Formula & Symmetry & Case & Functional & Result \\
\hline
In$_2$CaSb$_2$ & #194 & - & r²SCAN+rVV10 & formation energy -0.57 eV per atom \\
TiCuY$_2$O$_6$ & #14 & element: Cu & PBEsol+U+V (U and V by linear response) & largest moment of an atom by PBEsol+U+V 0.68 μB \\
TiMnO$_4$ & #113 & element: H & r²SCAN+U & mean binding energy of H in the voids 1.12 eV per atom; swelling on filling with H 6.0 %; H atoms taken up per formula unit 0.5; energy above rivals once filled with H 31 meV per atom; mean binding energy of the H that fills it 1.12 eV \\
Zn$_3$PtIr$_2$La$_3$ & #189 & - & r²SCAN & density 10.44 g/cm³; energy above competing phases 10 meV/atom; cohesive energy 4.78 eV/atom; states at Fermi level 0.53 per eV per atom \\